r²SCAN+rVV10 gives NaSi2(AsO4)3 (R-3) a magnetization M of 0.00 μB per atom.
r²SCAN+rVV10 predicts that the Na₂LiBa₄AgTe₄F₄ (210) surface (P4̄m2) has a γ_surf of 0.56 J/m2.
DFT (r2SCAN) gives Sc₆Al₂N (Fm3̄m) an average volume per atom of 19.4 Å³/atom.
DFT (r2SCAN) gives fergusonite praseodymium orthoniobate (remark: 4f levels left out) a computed VBM–CBM gap of 4.24 eV.
hybrid DFT (HSE06) predicts that RhGeF6 (P-1) has a computed min. direct gap of 3.46 eV, a computed band-gap energy (incl. SOC) of 3.25 eV, a theoretical density of 4.59 g/cm3 and an energy relative to competing phases of 3 meV/atom.
r²SCAN+rVV10 gives Li2CdSiSe4 (P21) a theoretical density of 4.08 g/cm3, an energy relative to competing phases of 8 meV/atom and a cohesive energy of 3.47 eV atom⁻¹.
DFT (r2SCAN) predicts that δ-gadolinium disilicate (Pnma) has an elongation of the equilibrium morphology of 1.26, an equilibrium morphology flatness of 1, a proportion of the equilibrium particle surface occupied by the dominant facet type of 49 %, a weighted surface energy γ̄ (Wulff shape) of 1.13 J/m2, an E_f of a 5 nm nanoparticle of -3.318 eV atom⁻¹ and a Wulff shape sphericity Ψ of 0.90.
DFT (r2SCAN) gives Sc₁₀Zr₅Ru₁₀Ag₉Si (I4) an average volume per atom of 17.5 Å³/atom.
DFT (r2SCAN) gives the perovskite dysprosium orthogallate (120) surface a γ_surf of 1.59 J/m2.
DFT (r2SCAN) gives the BiCu₁₆Hg₈Si₇Te₃₁I (221) surface (Cm) (remark: may be polar) a γ_surf of 0.32 J/m2.
r²SCAN+rVV10 predicts that the Ba₅Ru₂O₉I₂ (0001) surface (P6₃/mmc) has a valence band maximum below the vacuum level of 5.41 eV.
DFT (r2SCAN) predicts that LuScC (R-3m) has a bulk modulus of 83 GPa.
DFT (r2SCAN) predicts that CsLuW₂O₈ (P3̄m1) has a bulk modulus of 26 GPa.
DFT (r2SCAN) predicts that LaPd2Ge (Pnma) has a magnetization M of 0.00 μB per atom.
DFT (r2SCAN) predicts that the (0001) surface of KLiNb2O4 (R-3m) has a valence band maximum below the vacuum level of 2.74 eV.
DFT (r2SCAN) gives Lu₃Ni₂₅ (P3m1) (elements: metals) a ΔE for the lowest-energy site swap of two unlike atoms of 0.42 eV.